Calculated properties

Q: What does r2SCAN with semicore states give for an In atom (bonded to 5 O at 2.06 to 2.49 Å) in amorphous 5:1:3 indium-gallium-zinc oxide (pristine, quenched model 6) (remark: such values missed their lab check, which had only other elements; a learned potential made the glass)?
A: The ¹¹⁵In quadrupolar coupling constant C_Q is -160 MHz.

Q: What does LAK on r2SCAN geometries give for a Ga atom (bonded to 4 O; to 5 O without the defect; 3.32 Å from the defect) at interstitial H (charge -1; as a hydroxyl; nearest metals Zn at 2.5 Å, Ga at 2.5 Å, Zn at 2.6 Å, Ga at 2.8 Å and Ga at 3.0 Å) in amorphous Ga-Zn-O with Ga:Zn = 5:1 (remark: such values missed their lab check; a learned potential made the glass; metals trap two of the electrons)?
A: The nuclear quadrupole coupling constant C_Q of ⁷¹Ga is 18.3 MHz.

Q: What does LC-ωPBE-D3(BJ)/SMD//B3LYP-D4 give for Ge-Si bond breaking by F⁻(aq) in SiGe modeled as a Ge(SiH3)(OH)F-SiH3 cluster (3 additional explicit water molecules, 1 M etchant, associative mechanism) (remark: this method missed its lab check)?
A: The G(reactant complex) − G(separated reactants) at 25 °C is 28.2 kJ/mol, the Gibbs free energy of the first intermediate (adduct) relative to the separated reactants at 25 °C is 22.0 kJ/mol, the ΔG‡_TS2 vs. infinitely separated reactants, Ge-O formation with Ge-Si scission, 25 °C is 148.3 kJ/mol, the Gibbs free energy of the second intermediate (bond cleaved, new group on the central atom) relative to the separated reactants at 25 °C is 144.4 kJ/mol, the relative Gibbs energy of the third transition state (hydrogen transfer, 25 °C, separated reactants = 0) is 140.2 kJ/mol and the relative free energy of the product complex (PC) at 25 °C, with the sum of the isolated reactants set to zero is -11.5 kJ/mol.

Task: estimate the HSE06 + transition-state theory with r2SCAN prefactors result for Cl on O's site in amorphous InGaZnO4 of low density (5.53 g/cm³) (mean over sites) (remark: a learned potential made the glass; not checked against measurements; a lower hop is often missed; one hop doesn't show how mobile it is).
Answer: log10 of the lowest-barrier hop rate per second, charge +1, Cl moving to another site, at 100 °C 0.1, log10 of the lowest-barrier hop rate per second, charge +1, Cl moving to another site, at 250 °C 3.8 and log10 of the lowest-barrier hop rate per second, charge +1, Cl moving to another site, at 400 °C 5.9

Task: estimate the r2SCAN+rVV10 result for the reaction Si-N + H2 → Si-H + H-N of one molecule with one Si-N bond in Si4O5N2 glass (at one 1.8 Å bond picked for a low transition state, with the attacked Si bonded to 3 N and 1 O, and the leaving N to 3 Si at angles of 88° and 129° to the bond, at the transition state) (remark: a learned potential made the glass).
Answer: imaginary vibrational frequency with the remaining glass atoms frozen 779 cm⁻¹, d(Si–N) between the attacked and leaving atoms 2.25 Å, interatomic distance from the attacked Si center to the attacking H of the reacting molecule 1.72 Å, d(H_attacking–H_transferred) 0.89 Å and separation between the departing nitrogen and the hydrogen being transferred 1.53 Å

Q: What does r2SCAN give for an ordered substitutional alloy with In occupying 1/16 of the Ru sites in elemental ruthenium (No. 194) (neutral Ru15In supercell, space group P-6m2, uniaxial tension along [0001], all other stress components relaxed) (remark: run without spin, though a magnetic state lies lower at the highest stress)?
A: The spacing of the Ru-Ru neighbours stretched most by the load at 0% strain in tension is 2.658 Å, the spacing of the Ru-Ru neighbours stretched most by the load at 1% strain in tension is 2.673 Å, the spacing of the Ru-Ru neighbours stretched most by the load at 2.5% strain in tension is 2.699 Å, the spacing of the Ru-Ru neighbours stretched most by the load at 5% strain in tension is 2.746 Å, the spacing of the Ru-Ru neighbours stretched most by the load at 7.5% strain in tension is 2.817 Å and the spacing of the Ru-Ru neighbours stretched most by the load at 10% strain in tension is 2.931 Å.

Q: What does rev-vdW-DF2 give for the reaction CHCCHCHO* → CHCHCCH* + O* on Pt(111) (remark: this method missed its lab check)?
A: The forward activation barrier from the adsorbed reactant is 1.61 eV.

Task: estimate the DLPNO-CCSD(T)/CBS//B3LYP-D4 plus ωB97M-V/SMD solvation result for the reaction H2O2 + Si(OH)(GeH3)2(SiH3) → H2O + Si(OH)(GeH3)(SiH3)(OGeH3) in aqueous solution (un-ionized molecules at 1 M in pure water, without explicit solvation) (remark: checked against only a few measurements).
Answer: reaction Gibbs energy Δ_rG at 25 °C -450.2 kJ/mol

Q: What does r2SCAN on r2SCAN+rVV10 geometries give for the reaction Si-CH3 + CH3OH → Si-OCH3 + CH4 of one molecule with one Si-CH3 bond in hydrogenated amorphous SiC with 42 atomic percent hydrogen (simulated as Si40C44H60) (at a representative 1.86 Å Si–C bond, with the attacked Si coordinated by 4 C, and the leaving C by 3 H and 1 Si at 107°, 113° and 114° to that bond) (remark: not checked against measurements; the glass is a bond-switching model)?
A: The energy of the pre-reaction complex relative to the gas-phase molecule and the bare glass is 0.63 eV.

Task: estimate the HSE06 on r2SCAN geometries result for an O atom (neighbours Zn at 1.96 Å (which has 4 O), In at 2.06 Å (3 O), In at 2.06 Å (4 O); 4.24 Å from the defect) at an O vacancy holding one H (charge 0; as H on metal; the missing O was bonded to 1 Ga and 2 Zn; nearest metals Ga at 1.9 Å, Zn at 2.0 Å, Zn at 2.3 Å, In at 2.8 Å and Zn at 3.5 Å) in amorphous 1:1:4 indium-gallium-zinc oxide (remark: not checked against measurements; a learned potential made the glass; it may ionize in a larger cell; this form is never the stable one in HSE06).
Answer: Fermi contact coupling A_iso of ¹⁷O -64.0 MHz, smallest-magnitude ¹⁷O A-tensor principal component -45.0 MHz, principal ¹⁷O hyperfine coupling constant of intermediate magnitude -45.0 MHz and largest-magnitude principal value of the ¹⁷O hyperfine tensor -103 MHz

Q: What does rev-vdW-DF2//r2SCAN+rVV10 give for the etch step (*Ge)2Ge(OH)2 + H2O(g) + H2O(g) → (*Ge)Ge(OH)3 + *GeH + H2O(g) (H2O breaking the Ge-Ge back bond, with a second H2O as the proton's relay; once the site has reacted with 1 H2O) on Ge(100)-(2×1), with one H on each dimer atom (1.28 nm² cell) (remark: not checked against measurements)?
A: The energy change on co-adsorbing the two unreacted molecules (negative means bound) is -1.01 eV, the E(separated products) − E(separated reactants) is 0.29 eV, the energy change on forming the adsorbed products from the separated reactants is -0.03 eV and the desorption energy of the gas-phase product is 0.32 eV.

Task: estimate the r2SCAN result for an In atom (bonded to 5 O; 2.60 Å from the defect) at two interstitial H from a split H2 (charge 0; as one H on metal and a hydroxyl; the metals nearest to either H are In at 1.9 Å, In at 2.1 Å, In at 2.6 Å, In at 2.6 Å and In at 3.1 Å) in In2O3 in the amorphous phase (remark: such values missed their lab check, which had only other elements; a learned potential made the glass; includes a lasting rearrangement of the glass).
Answer: ¹¹⁵In quadrupolar coupling constant C_Q -324 MHz and quadrupolar asymmetry 0.60

Q: What does HSE06 on r2SCAN geometries give for an H atom (of a hydroxyl; nearest O at 0.973 and 2.35 Å; its O has Zn at 1.99 Å (which has 4 O), In at 2.24 Å (4 O), In at 2.44 Å (6 O)) at interstitial H (charge -1; as a hydroxyl; nearest metals Zn at 2.4 Å, In at 2.7 Å, In at 2.8 Å, In at 2.8 Å and Ga at 3.4 Å) in amorphous In-Ga-Zn oxide (In:Ga:Zn = 4:2:3) (remark: such values missed their lab check, which had only other elements; a learned potential made the glass; it may ionize in a larger cell; metals trap two of the electrons, and in HSE06 such forms are almost never as stable as charge +1; includes a lasting rearrangement of the glass)?
A: The nuclear quadrupole coupling constant C_Q of ²H is 0.281 MHz and the quadrupolar asymmetry is 0.03.

Q: What does r2SCAN give for Ga on Si's site at the C core of the 30° Shockley partial in SiC (F-43m) (Burgers vector 1/6⟨112⟩, line along ⟨110⟩, glide plane (111), core structure: glide set, with its core atoms paired along the line, one defect per 12.3 Å of line) (remark: this method missed its lab check in Si)?
A: The defect–dislocation interaction energy at defect charge q = -1, with attraction counted as positive is 0.45 eV and the defect–dislocation interaction energy at defect charge q = 0, with attraction counted as positive is 0.87 eV.

Q: What does LAK on r2SCAN geometries give for an O atom (bonded to 2 In and 1 Ga; 2.92 Å from the defect) at interstitial H (charge -1; as a hydroxyl; nearest metals Ga at 2.4 Å, Ga at 2.5 Å, Ga at 2.5 Å, In at 2.9 Å and Ga at 3.2 Å) in amorphous In-Ga-O with In:Ga = 1:2 (remark: such values missed their lab check; a learned potential made the glass; metals trap two of the electrons, and in HSE06 such forms are almost never as stable as charge +1)?
A: The ¹⁷O NMR quadrupolar coupling parameter C_Q is -4.33 MHz.

Q: What does HSE06 give for a rhenium atom occupying an yttrium lattice site in rhombohedral yttrium oxide fluoride (remark: spin-orbit coupling matters here, and is left out; less sure for a partly filled d or f shell; a charge may not be stable; the carriers may be the host's own; the host's gap may be too narrow)?
A: The (−3/−4) level relative to the valence band maximum is 6.41 eV and the (−3/−4) level's depth below the conduction band minimum is 0.23 eV.

Task: estimate the harmonic transition-state theory on RPBE//rev-vdW-DF2 result for the reaction ScHCp2* + H* → ScCp2* + H2* on Al/Sc-terminated Al3Sc(111) (remark: an adsorbate's ring lies on the surface, and has nearly left its metal; only an estimate, as no saddle converged).
Answer: log10 of the site-normalized forward rate constant in s⁻¹ at unit coverages, 200 °C 2.1, log10 of the site-normalized forward rate constant in s⁻¹ at unit coverages, 300 °C 4.0 and log10 of the site-normalized forward rate constant in s⁻¹ at unit coverages, 400 °C 5.3

Task: estimate the RPBE result for Cu grain boundary diffusion along the Σ9 (221)[1-10] symmetric tilt boundary in fcc Rh (remark: the same calculation in r2SCAN missed its lab check).
Answer: sum of migration energy along [1-10] and any defect formation energy 1.77 eV, sum of migration energy along [11-4] and any defect formation energy 1.96 eV, activation energy in the easiest direction minus the bulk value -1.44 eV and E_a,gb(min) − E_a,bulk + ΔE_seg -1.55 eV

Task: estimate the G0W0@ωB97X-D3(BJ)//ωB97X-D3(BJ) result for gaseous ZnH(OiPr) (name: hydrido(isopropoxo)zinc) (remark: not checked against measurements).
Answer: binding energy of the occupied level numbered 2 from the HOMO, degenerate sets counted once 10.1 eV, binding energy of the occupied level numbered 3 from the HOMO, degenerate sets counted once 12.0 eV, binding energy of the occupied level numbered 4 from the HOMO, degenerate sets counted once 12.7 eV, binding energy of the occupied level numbered 5 from the HOMO, degenerate sets counted once 13.5 eV, binding energy of the occupied level numbered 6 from the HOMO, degenerate sets counted once 13.9 eV and binding energy of the occupied level numbered 7 from the HOMO, degenerate sets counted once 14.7 eV

Task: estimate the r2SCAN-D4//ωB97X-D3(BJ) result for the bimolecular gas-phase exchange TaH2(CH3O)3 + AlH3 → TaH3(CH3O)2 + AlH2(CH3O) (remark: not checked against measurements).
Answer: H(products) − H(reactants) at 298 K 16.0 kJ/mol

Q: What does r2SCAN on r2SCAN+rVV10 geometries give for an F atom (in F4Mo; bonded to Mo; F-Mo 1.83 Å; one of 2 alike) of reacted MoF6 (split into F3Mo (on N) and 3 × F (on Si)) on pristine β-Si3N4(0001) (0.67 nm⁻² coverage) (remark: the surface is metastable, as it has a lower form; other products may be lower)?
A: The Bader charge on F in the ground state is -0.55 e and the initial-state F 1s CLS range over like atoms (max − min) is 0.10 eV.

Q: What does PBE0-D3(BJ)/SMD//B3LYP-D4 with no outer waters give for the aqueous conversion of [Ca(SO4)(OH)(H2O)5]⁻ (distorted pentagonal bipyramidal, singlet, ligand bound by 1 sulfuryl O) to [Ca(SO4)(OH)(H2O)4]⁻ (pentagonal bipyramidal, singlet, ligand bound by 2 sulfuryl O) (balanced by liquid water; ligand, in any protonation state: sulfate) (remark: not checked against measurements)?
A: The change in standard Gibbs free energy at 25 °C is 2.7 kJ/mol.

Q: What does HISS give for the V_O+H complex in a-InSnO with In:Sn = 1:1 (remark: a learned potential made the glass; not checked against measurements; leaves out levels buried in the valence band; some of its traps are shallow in r2SCAN, and may ionise in a larger cell)?
A: The std. dev. over sites of the occupied defect KS level, charge -1 is 0.34 eV.

Q: What does HSE06 give for Ge on Al's site next to Zr on Al's site in wurtzite AlN (P63mc) (charge +1, spin 1/2, about Cs symmetry) (remark: this charge is never the stable one)?
A: The summed spin population Σρ(Al) is 0.15 electrons, the summed spin population Σρ(Ge) is 0.02 electrons, the summed spin population Σρ(N) is 0.23 electrons and the summed spin population Σρ(Zr) is 0.60 electrons.

Q: What does rev-vdW-DF2 give for an ordered monolayer of the carboxylic acid C7HF5O2 (R-COOH → RCOO* + ½ H2, R = pentafluorophenyl) on (100) face of bare copper (surface density 2.63 molecules per nm², 1 in each cell) (remark: this kind of calculation missed its lab check; such tilts were far too large)?
A: The off-normal tilt of the molecular chains is 56 °.

Q: What does r2SCAN molecular dynamics give for one impact of a neutral 50 eV Ar atom on clean Si0.5Ge0.5(100) with the p(2×2) buckled-dimer reconstruction (normal incidence, aimed at a point 0.1 Å from the middle of the widest gap between the top atoms, trajectory passing 0.51 Å from a Ge atom 2.9 Å below the top and 1.52 Å from a Ge atom 4.3 Å below the top, slab at 0 K, depth measured down from the host's highest atom, negative above it) (remark: the slab is thin for this impact; one trajectory, not a mean)?
A: The projectile depth in the 28.8 fs snapshot is 1.84 Å, the projectile depth in the 53.6 fs snapshot is 1.93 Å, the projectile depth in the 85.5 fs snapshot is 0.59 Å, the projectile depth in the 115.4 fs snapshot is -1.26 Å and the projectile depth in the 144.4 fs snapshot is -3.12 Å.

Q: What does r2SCAN-D4/SMD//B3LYP-D4 give for the aqueous cleavage of the Si-O bond of SiH(GeH3)2-OH (a cluster model of SiGe) by HF2⁻ (3 further explicit waters, etchant at 1 mol/L, associative path) (remark: this method missed its lab check; the change with temperature is unreliable)?
A: The log10 of the per-bond transition state theory rate in s⁻¹ at 80 °C in 1 M etchant is 4.4.

Q: What does transition-state theory on r2SCAN+rVV10 give for a single platinum adatom at an A-type step, with its square microfacet, on Ag(111) (remark: this method missed its lab check on barriers; the adatom is metastable, as it's lower once it enters or rearranges the surface; the prefactor is assumed, and may be tenfold off; only a scale, as the barrier is under 3 kT)?
A: The step-edge exchange rate per path for adatom descent at 25 °C is 9.1e+10 s⁻¹, the step-edge exchange rate per path for adatom descent at 100 °C is 1.6e+11 s⁻¹, the step-edge exchange rate per path for adatom descent at 250 °C is 2.9e+11 s⁻¹ and the step-edge exchange rate per path for adatom descent at 400 °C is 4.1e+11 s⁻¹.

Task: estimate the r2SCAN result for a C vacancy near the SiO2/SiC (4H) interface on the polar faces, structure model 3 (4H-SiC(0001)/SiO2, Si face, interface 1, 6.4 Å inside the SiC, site coordination 4 Si) (remark: one site in one model; the same calculation in HSE06 missed its lab check).
Answer: defect effective U parameter centered on charge state +1 0.22 eV, defect effective U parameter centered on charge state 0 0.92 eV and defect effective U parameter centered on charge state -1 0.16 eV

Q: What does PW6B95-D3(BJ)//ωB97X-D3(BJ) give for the bimolecular gas-phase exchange GeCl4 + SiF4 → GeCl3F + SiClF3 (remark: not checked against measurements)?
A: The H(products) − H(reactants) at 298 K is 59.9 kJ/mol.

Task: estimate the result of a mean-field microkinetic model on RPBE//rev-vdW-DF2 (worse than guessing on published processes) for thermal ALD of Ti5Si3 on Si/Ti-terminated Ti5Si3(0001) from TiCpCl3, then SiH3Cl (doses: 10 Pa for 2 s then 100 Pa for 10 s, with 5 s purges) (remark: this model missed its lab check; the model has no sink for the precursor's carbon, so any that stays limits growth; no growth of Ti5Si3, with solid SiC favoured; that may be false, as this functional puts deposition too far uphill).
Answer: net Si atom uptake per ALD cycle at 300 °C 0.00 atoms/nm², net Ti atom uptake per ALD cycle at 300 °C 0.00 atoms/nm², net Si atom uptake per ALD cycle at 400 °C 0.00 atoms/nm² and net Ti atom uptake per ALD cycle at 400 °C 0.00 atoms/nm²

Q: What does HSE06 ΔSCF on r2SCAN+rVV10 geometries give for a C atom (in C6H15O3Si; bonded to 2 H, O and C; C-O 1.49 Å, C-C 1.50 Å) of reacted Si(OEt)4 (split into C6H15O3Si (on Hf and O) and C2H5O (on Hf)) on clean m-HfO2(001) (0.95 nm⁻² coverage) (remark: not checked against measurements; the surface is metastable, as it has a lower form; other products may be lower)?
A: The C 1s binding energy shift relative to the C bonded to 2 H, O and C in Si(OEt)4 vapor is 0.98 eV.